Computed values

At the OFR2 level, YCuSi (space group P63/mmc, No. 194) shows an average DOS within approximately ±0.2 eV of the Fermi level of 0.455 states/eV per atom.

According to DFT-r2SCAN, chalcopyrite CuBSe2 (space group I-42d) (-3% biaxial strain in the (001) plane) has a photon energy at which the absorption coefficient reaches 10 μm⁻¹ of 2.700 eV, a R at 589 nm of 30.35 %, a refractive index at 589 nm of 3.454, an Im(ñ) at 589 nm of 0.001, a refractive index at 193 nm of 2.696 and an Im(ñ) at 193 nm of 1.690.

According to DFT-HSE06, CsRb2AsO4 (space group I-42m, No. 121) (remark: doubtful) has an orientationally averaged effective hole mass (harmonic average) of 4.156 m_0.

According to DFT-PBEsol, NiTiO3 (space group R32, No. 155) (88% unlike-species pairs, R32 ordering) (remark: not the ground state; doubtful) has an orientationally averaged effective hole mass (harmonic average) of 3.931 m_0.

According to evGW0@r²SCAN, Sr4MgZnSb4 (space group Cm, No. 8) (+1.5% biaxial strain in (001), no Poisson relaxation) has a computed band gap of 1.36 eV.

At the DFT-PBEsol level, FeCo9Zn2 (space group P4/mmm, No. 123) shows an enthalpy of formation of 0.05 eV atom⁻¹.

At the v2-sregTM level, NiIn2S4 (space group I-4, No. 82) shows a maximum spin magnetic moment on a single atom of 1.256 μ_B.

At the PET-OMat-S (machine-learned potential) level, MnRh2S4 (space group Fd-3m, No. 227) shows a lowest zone-centre optic mode frequency (negative when imaginary) of 62.98 cm⁻¹.

According to rev-vdW-DF2, AuBiTe (space group C2/c) (+1.6% biaxial strain in the (001) plane) has a computed smallest valence-to-conduction band gap at the same k-point of 0.472 eV.

At the DFT-PBEsol level, Nb2CoIrSi2 (space group P-4m2, No. 115) shows a computed band gap of 0.51 eV.

At the PBEsol+DMFT level, Li2CrBr4 (space group C2/m, No. 12) ((010) in-plane biaxial strain of +0.8%) shows a max. long-lived d moment (PM state) of 3.992 μ_B and a max. d-shell μ_inst of 4.047 μ_B.

At the DFT-HSE06 level, V3AuN (space group P4/mmm, No. 123) (fixed Mn3AuN cell) (remark: doubtful: the average over energy may be far from the value at the Fermi level itself, and can even change the other way) shows an average DOS within approximately ±0.4 eV of the Fermi level of 0.489 states/eV per atom.

According to WC, Ti3NbCu2 (space group P4/mmm) has an enthalpy of formation of -0.03 eV atom⁻¹.

At the HSE06+D3 level, C4H5N3O2 (space group P1) (at 6 GPa) shows a computed smallest valence-to-conduction band gap at the same k-point of 2.961 eV and an orientationally averaged effective hole mass (harmonic average) of 1.357 m_0.

At the DFT-HSE06 level, HfMn2Ni9 (space group P4/mmm, No. 123) shows an average DOS within approximately ±0.4 eV of the Fermi level of 0.253 states/eV per atom, a spin polarization P close to the Fermi level of -26.82 % and a maximum spin magnetic moment on a single atom of 3.972 μ_B.

At the DFT-PBEsol level, Sc2HfNiCu2Al3 (space group Imm2, No. 44) shows a cell volume per atom of 15.8 Å³/atom.